DFT (PBEsol) run on orthorhombic Ba2SrTi3O9 (Cmm2), neutral oxygen-site vacancy (site 4 of 4), 30 atoms per supercell (remark: doubtful: the moment doesn't fit the electron count, so bands are partly filled on this k-mesh) finished: calculated largest energy gap near the Fermi level = 2.021 eV, calculated highest occupied to lowest unoccupied eigenvalue gap = 0.000 eV
HSE06+SOC run on tetragonal CuIn3As2Te2 (P-4m2) finished: calculated largest energy gap near the Fermi level = 0.434 eV, calculated highest occupied to lowest unoccupied eigenvalue gap = 0.434 eV